{"compound": "MnIr2", "space_group": "C2/m", "method": "MACE-MPA-0 (machine-learned potential)", "remark": "not the ground state", "softest optical mode frequency at q = 0 (negative if unstable) [1/cm]": 84.57}
{"compound": "FePd9Zn2", "space_group": "P4/mmm, tetragonal", "method": "MS-B86bl", "total magnetic moment per atom [μ_B/atom]": 0.37}
{"compound": "SmAuGe", "space_group": "Cmc21", "system": "-3% biaxial strain in the (0001) plane", "method": "PBEsol", "cell volume per atom [Å³/atom]": 21.7}
{"compound": "Mn2Co4AlGe", "space_group": "P4/mmm, tetragonal", "method": "PBEsol", "cell volume per atom [Å³/atom]": 11.2}
{"compound": "C5H4N2O2", "space_group": "P21/m", "system": "at 1 GPa", "method": "HISS", "calculated lowest direct bandgap [eV]": 4.984}
{"compound": "Ca2AgPt3", "space_group": "R-3m", "method": "MACE-MPA-0 (machine-learned potential)", "ΔE_f [eV atom⁻¹]": -0.78}
{"compound": "IrCoAl2", "space_group": "P4/mmm", "system": "+3% biaxial strain in the (001) plane, other dimensions held", "method": "r2SCAN", "density of states N(E) averaged over approximately E_F ± 0.2 eV [states/eV per atom]": 0.221, "mean magnitude of the group velocity on the Fermi surface [10⁵ m/s]": 6.269, "spin polarization ratio near the Fermi energy [%]": 26.93, "maximum local spin moment [μB]": 0.701, "mean in-plane normal stress in the tension-positive convention [GPa]": 13.21}
{"compound": "CaGe2P2", "space_group": "R-3m, rhombohedral", "system": "+0.8% (0001) biaxial strain", "method": "r2SCAN", "out-of-plane strain ε_⊥ for the (0001) orientation [%]": -0.524}